Ta<sub>2</sub>Nb<sub>2</sub>Pd (Fmmm); r2SCAN; mean Bader basin volume (Ta) 17.9 Å³; mean Bader basin volume (Nb) 16.4 Å³; mean Bader basin volume (Pd) 18.2 Å³
TiPd<sub>2</sub>Au<sub>2</sub> (C2/m); r2SCAN; mean Bader basin volume (Ti) 9.7 Å³; mean Bader basin volume (Pd) 16.4 Å³; mean Bader basin volume (Au) 18.5 Å³
ordered BaTe<sub>0.8</sub>Se<sub>0.2</sub> (Immm); r²SCAN+rVV10; mean Bader basin volume (Ba) 29.6 Å³; mean Bader basin volume (Te) 55.5 Å³; mean Bader basin volume (Se) 47.3 Å³
AgPtAsO<sub>6</sub> (P-31c); r2SCAN; mean Bader basin volume (Ag) 14.4 Å³; mean Bader basin volume (Pt) 11.9 Å³; mean Bader basin volume (As) 6.1 Å³; mean Bader basin volume (O) 11.5 Å³
La<sub>8</sub>Ir<sub>3</sub>AsTe<sub>4</sub> (R-3m); r²SCAN+rVV10; mean Bader basin volume (La) 23.0 Å³; mean Bader basin volume (Ir) 34.2 Å³; mean Bader basin volume (As) 34.2 Å³; mean Bader basin volume (Te) 42.0 Å³
C<sub>11</sub>H<sub>12</sub>O<sub>5</sub> (P-1); r²SCAN+rVV10; mean Bader basin volume (C) 7.1 Å³; mean Bader basin volume (H) 6.3 Å³; mean Bader basin volume (O) 15.9 Å³
Sc5Si2As (I4/mcm); r2SCAN; mean Bader basin volume (Sc) 13.3 Å³; mean Bader basin volume (Si) 27.4 Å³; mean Bader basin volume (As) 32.9 Å³
Rb<sub>3</sub>Ca<sub>2</sub>PaO<sub>6</sub> (C2/m); r2SCAN; mean Bader basin volume (Rb) 23.4 Å³; mean Bader basin volume (Ca) 12.3 Å³; mean Bader basin volume (Pa) 16.0 Å³; mean Bader basin volume (O) 16.4 Å³
CaLa<sub>3</sub>Fe (Pm-3m); r2SCAN; mean Bader basin volume (Ca) 28.1 Å³; mean Bader basin volume (La) 38.8 Å³; mean Bader basin volume (Fe) 29.1 Å³
La<sub>6</sub>Zn<sub>23</sub>Ge (Fm-3m); r2SCAN; mean Bader basin volume (La) 22.5 Å³; mean Bader basin volume (Zn) 17.7 Å³; mean Bader basin volume (Ge) 29.4 Å³
CuCoV<sub>2</sub>O<sub>7</sub> (P1); r²SCAN+U; mean Bader basin volume (Cu) 10.5 Å³; mean Bader basin volume (Co) 8.9 Å³; mean Bader basin volume (V) 7.1 Å³; mean Bader basin volume (O) 13.9 Å³
MgAg<sub>5</sub>Al<sub>2</sub> (I4/mmm); r2SCAN; mean Bader basin volume (Mg) 5.8 Å³; mean Bader basin volume (Ag) 20.7 Å³; mean Bader basin volume (Al) 12.3 Å³
Sc2VRh5B2 (P4/mbm); r2SCAN; mean Bader basin volume (Sc) 9.8 Å³; mean Bader basin volume (V) 10.3 Å³; mean Bader basin volume (Rh) 17.5 Å³; mean Bader basin volume (B) 7.5 Å³
Ta<sub>4</sub>AuC<sub>2</sub>P (P-6m2); r2SCAN; mean Bader basin volume (Ta) 12.4 Å³; mean Bader basin volume (Au) 23.0 Å³; mean Bader basin volume (C) 11.5 Å³; mean Bader basin volume (P) 17.6 Å³
KNa<sub>2</sub>VBr<sub>6</sub> (R3); r²SCAN+U+rVV10; mean Bader basin volume (K) 21.2 Å³; mean Bader basin volume (Na) 9.7 Å³; mean Bader basin volume (V) 10.4 Å³; mean Bader basin volume (Br) 40.5 Å³
C<sub>10</sub>H<sub>10</sub>Cl<sub>4</sub>MnN<sub>2</sub> (C2/c); r²SCAN+rVV10; mean Bader basin volume (N) 12.3 Å³; mean Bader basin volume (H) 4.6 Å³; mean Bader basin volume (Mn) 11.4 Å³; mean Bader basin volume (C) 9.8 Å³; mean Bader basin volume (Cl) 30.2 Å³
Sr<sub>6</sub>(Te<sub>2</sub>O<sub>6</sub>)(TeO<sub>3</sub>)<sub>2</sub>Br<sub>4</sub> (C2/m); r2SCAN; mean Bader basin volume (Sr) 17.7 Å³; mean Bader basin volume (Te) 20.0 Å³; mean Bader basin volume (Br) 37.5 Å³; mean Bader basin volume (O) 15.4 Å³
PdPt<sub>3</sub>As (Cmcm); r2SCAN; mean Bader basin volume (Pd) 15.4 Å³; mean Bader basin volume (Pt) 17.6 Å³; mean Bader basin volume (As) 12.6 Å³
BaCoS<sub>2</sub> (P-1); r2SCAN; mean Bader basin volume (Ba) 26.0 Å³; mean Bader basin volume (Co) 11.6 Å³; mean Bader basin volume (S) 27.4 Å³
SbSe<sub>2</sub> (Cmcm); r²SCAN+rVV10; mean Bader basin volume (Sb) 22.0 Å³; mean Bader basin volume (Se) 27.6 Å³
CaY<sub>2</sub>InN (P4/mmm); r2SCAN; mean Bader basin volume (Ca) 13.8 Å³; mean Bader basin volume (Y) 17.6 Å³; mean Bader basin volume (In) 46.8 Å³; mean Bader basin volume (N) 17.1 Å³
LaNiAuAl5 (Imm2); r2SCAN; mean Bader basin volume (La) 22.6 Å³; mean Bader basin volume (Ni) 28.2 Å³; mean Bader basin volume (Au) 35.4 Å³; mean Bader basin volume (Al) 11.8 Å³
Zr<sub>3</sub>CNS (P-3m1); r2SCAN; mean Bader basin volume (Zr) 12.4 Å³; mean Bader basin volume (C) 14.6 Å³; mean Bader basin volume (N) 13.1 Å³; mean Bader basin volume (S) 20.9 Å³
Mn<sub>2</sub>GaC (R-3m); r2SCAN; mean Bader basin volume (Mn) 9.9 Å³; mean Bader basin volume (Ga) 16.2 Å³; mean Bader basin volume (C) 9.3 Å³
NbFeRuAl (F-43m); r2SCAN; mean Bader basin volume (Nb) 12.6 Å³; mean Bader basin volume (Fe) 14.7 Å³; mean Bader basin volume (Ru) 21.4 Å³; mean Bader basin volume (Al) 6.3 Å³
PbC<sub>4</sub>O<sub>4</sub> (I4<sub>1</sub>/amd); r2SCAN; mean Bader basin volume (Pb) 22.4 Å³; mean Bader basin volume (C) 9.8 Å³; mean Bader basin volume (O) 17.9 Å³
CsK<sub>2</sub>Cu<sub>2</sub>F<sub>7</sub> (I4/mmm); r²SCAN+U; mean Bader basin volume (Cs) 26.9 Å³; mean Bader basin volume (K) 19.3 Å³; mean Bader basin volume (Cu) 8.9 Å³; mean Bader basin volume (F) 14.0 Å³
ordered SiTe<sub>0.5</sub>Se<sub>1.5</sub> (Cm); r²SCAN+rVV10; mean Bader basin volume (Si) 10.2 Å³; mean Bader basin volume (Te) 44.1 Å³; mean Bader basin volume (Se) 38.6 Å³
SrInGa (Imm2); r2SCAN; mean Bader basin volume (Sr) 20.9 Å³; mean Bader basin volume (In) 32.1 Å³; mean Bader basin volume (Ga) 27.1 Å³
CePd2Ge (Pnma); r2SCAN; mean Bader basin volume (Ce) 20.4 Å³; mean Bader basin volume (Pd) 20.1 Å³; mean Bader basin volume (Ge) 17.2 Å³
MgZn<sub>2</sub>CrN<sub>4</sub> (Pmn2<sub>1</sub>); r2SCAN; mean Bader basin volume (Mg) 5.3 Å³; mean Bader basin volume (Zn) 10.6 Å³; mean Bader basin volume (Cr) 7.5 Å³; mean Bader basin volume (N) 14.5 Å³
PrHo<sub>3</sub>S<sub>6</sub> (P2<sub>1</sub>/m); r2SCAN; mean Bader basin volume (Pr) 19.4 Å³; mean Bader basin volume (Ho) 15.3 Å³; mean Bader basin volume (S) 28.4 Å³